Within r²SCAN with HSE06 band edges, a strontium self-interstitial in Hf3O8Sr2 in C2/m (optimal growth conditions for forming the defect) (remark: further charges may be stable) is found to have an E_form (E_F at midgap) of 0.00 eV.

Within r²SCAN, the (001) surface of AgGeTaO5 in C2/c (ending in half a plane of AgGeO over O, from the bulk band edges) is found to have an ionisation energy of 7.21 eV.

Within r²SCAN+rVV10 with HSE06 band edges, a vacant antimony site in InSSb in C2/m is found to have a N_unpaired (q = 0) of 1, a N_unpaired (q = -1) of 0.00 and a N_unpaired (q = -3) of 0.00.

Within HSE, a (110) slab of B2 BaSe (BaSe termination above BaSe, from the bulk band edges) is found to have a conduction band minimum below the vacuum level of 2.26 eV. In experiments on BaSe (cubic, Fm-3m), the electron affinity is 0.95 eV (298 K).